First-principles data

| crystal | symmetry | system | theory | remark | result | expt. |
|---|---|---|---|---|---|---|
| tetragonal SnAu$_4$ | No. 87 | - | AM05 | - | N(E) within ~0.2 eV of E$_F$ 0.312 states/eV per atom | - |
| LaRu2Si2 | I4/mmm | on the lattice of URu2Si2 | LDA+U | - | N(E) within ~0.2 eV of E$_F$ 0.446 states/eV per atom | - |
| Ag2CoSiTe4 | I-42m | +1.6% biaxial strain in the (001) plane | DFT (PBEsol) | - | N(E) within ~0.2 eV of E$_F$ 0.706 states/eV per atom; near-E$_F$ spin polarization -27.12 %; largest on-site spin moment 1.432 μB; energy relative to the unstrained structure 1.790 meV/atom; mean in-plane stress σ$_∥$ (positive = tensile) 0.646 GPa | - |
| orthorhombic AlSc$_2$Sb | No. 63 | - | r2SCAN+SOC | - | N(E) within ~0.2 eV of E$_F$ 0.493 states/eV per atom | - |
| tetragonal Cd$_4$SSe$_2$Te | No. 123 | - | r2SCAN meta-GGA | - | N(E) within ~0.2 eV of E$_F$ 0.095 states/eV per atom | - |
| D03-ordered triiron aluminide | - | (111) biaxial strain, ε = -2% | HSE06 hybrid DFT | - | N(E) within ~0.2 eV of E$_F$ 0.405 states/eV per atom; near-E$_F$ spin polarization -42.10 %; largest on-site spin moment 2.871 μB | unstrained Fe3Al (D03, Fm-3m): ordered moment = 2.14 μB (for Fe, the other Fe site, not Fe1) |
| Ga4NAs2Sb | R3m | - | r2SCAN meta-GGA | - | N(E) within ~0.2 eV of E$_F$ 0.094 states/eV per atom | - |
| Zr5WZn2 | I4/mmm | - | DFT (PBEsol) | - | N(E) within ~0.2 eV of E$_F$ 1.060 states/eV per atom | - |
| trigonal Y$_3$PSb$_2$ | No. 164 | (0001) biaxial strain, ε = +0.75% | HSE06 hybrid DFT | - | N(E) within ~0.2 eV of E$_F$ 0.104 states/eV per atom; energy relative to the unstrained structure 1.041 meV/atom; mean in-plane stress σ$_∥$ (positive = tensile) 0.836 GPa | - |
| tetragonal Ga$_2$ZnBaGe | No. 119 | - | SOGGA | - | N(E) within ~0.2 eV of E$_F$ 0.278 states/eV per atom | - |
| B2 CoGa | Pm-3m | +2.4% uniaxial strain along [001] | BLYP | - | N(E) within ~0.2 eV of E$_F$ 0.672 states/eV per atom; average electron speed at the Fermi level 2.704 10⁵ m/s; energy relative to the unstrained structure -0.175 meV/atom; uniaxial tensile stress (negative in compression) 0.215 GPa | - |
| rhombohedral Zn$_2$Cu$_2$Pd | No. 166 | - | HSE06 hybrid DFT | - | N(E) within ~0.2 eV of E$_F$ 0.194 states/eV per atom | - |
| monoclinic WNbGe$_2$Si$_2$ | No. 12 | under 2.5 GPa pressure | SCAN+rVV10 | - | N(E) within ~0.2 eV of E$_F$ 0.246 states/eV per atom | - |
| orthorhombic Cu$_3$Cr | No. 59 | (001) biaxial strain, ε = -1% | DFT (PBEsol) | - | N(E) within ~0.2 eV of E$_F$ 0.575 states/eV per atom; largest on-site spin moment 2.888 μB; energy relative to the unstrained structure 2.065 meV/atom; mean in-plane stress σ$_∥$ (positive = tensile) -2.466 GPa | - |
| rutile vanadium dioxide | - | - | DFT-LDA | - | N(E) within ~0.2 eV of E$_F$ 0.610 states/eV per atom; near-E$_F$ spin polarization 62.94 %; largest on-site spin moment 0.928 μB | - |
| monoclinic Ge$_3$SnC$_4$ | No. 6 | - | LAK | - | N(E) within ~0.2 eV of E$_F$ 0.222 states/eV per atom | - |
| tetragonal NiPd$_2$WGe$_2$ | No. 115 | under 6 GPa pressure | DFT-LDA | - | N(E) within ~0.2 eV of E$_F$ 0.982 states/eV per atom | - |
| Si7C | Pm | at 10 GPa | r2SCAN meta-GGA | - | N(E) within ~0.2 eV of E$_F$ 0.067 states/eV per atom | - |
| hexagonal AlPd$_2$Nb | No. 194 | - | HSE06 hybrid DFT | - | N(E) within ~0.2 eV of E$_F$ 0.442 states/eV per atom | - |
| tetragonal AuLa$_3$N$_3$ | No. 123 | - | DFT (PBEsol) | - | N(E) within ~0.2 eV of E$_F$ 0.265 states/eV per atom; Hill shear modulus 66.99 GPa; VRH-averaged elastic modulus E 171.4 GPa; elastic constant C$_{11}$ 201.0 GPa; elastic constant C$_{12}$ 91.47 GPa; elastic constant C$_{13}$ 71.78 GPa | - |
| orthorhombic ZnPd$_2$Mg$_3$ | No. 65 | - | DFT (PBEsol) | - | N(E) within ~0.2 eV of E$_F$ 0.327 states/eV per atom | - |
| PdIrNi4Ge2 | P-4m2 | - | HSE06 hybrid DFT | - | N(E) within ~0.2 eV of E$_F$ 0.590 states/eV per atom | - |
| tetragonal Ni$_2$Co$_3$Si$_5$ | No. 123 | - | r2SCAN+rVV10 | - | N(E) within ~0.2 eV of E$_F$ 0.366 states/eV per atom; near-E$_F$ spin polarization -42.13 %; largest on-site spin moment 0.902 μB | - |
| CdAl2HfO6 | P-6m2 | on the lattice of CdGa2HfO6 | mBEEF | - | N(E) within ~0.2 eV of E$_F$ 0.086 states/eV per atom | - |
| tetragonal In$_6$ScMg | No. 123 | - | HSE06 hybrid DFT | - | N(E) within ~0.2 eV of E$_F$ 0.463 states/eV per atom | - |
| L12 Co$_3$V | - | +2.4% biaxial strain parallel to (001), zero out-of-plane strain | DFT-LDA | - | N(E) within ~0.2 eV of E$_F$ 0.935 states/eV per atom; average electron speed at the Fermi level 2.658 10⁵ m/s; energy relative to the unstrained structure 22.88 meV/atom; mean in-plane stress σ$_∥$ (positive = tensile) 14.49 GPa | - |
| monoclinic MoV$_2$Te$_6$ | No. 12 | - | HSE06+D3(BJ) | doubtful | N(E) within ~0.2 eV of E$_F$ 0.231 states/eV per atom | - |
| hexagonal CoPt$_2$PdGe$_2$ | No. 187 | - | DFT (PBEsol) | - | N(E) within ~0.2 eV of E$_F$ 0.567 states/eV per atom | - |
| LaOs2Ga2C | P4/mmm | - | DFT (PBEsol) | - | N(E) within ~0.2 eV of E$_F$ 0.522 states/eV per atom | - |
| monoclinic NbInS$_3$ | No. 11 | (100) biaxial strain, ε = +0.5% | r2SCAN-L | - | N(E) within ~0.2 eV of E$_F$ 0.211 states/eV per atom | - |
| orthorhombic AlIn$_3$N$_2$As$_2$ | No. 25 | - | DFT (PBEsol) | - | N(E) within ~0.2 eV of E$_F$ 0.213 states/eV per atom | - |
| rhombohedral Zn$_3$CoMg$_2$ | No. 166 | shear strain of +1.2% between the [11$\bar{2}$0] and [1$\bar{1}$00] directions | r2SCAN meta-GGA | - | N(E) within ~0.2 eV of E$_F$ 0.481 states/eV per atom; energy relative to the unstrained structure 0.389 meV/atom; τ 0.694 GPa | - |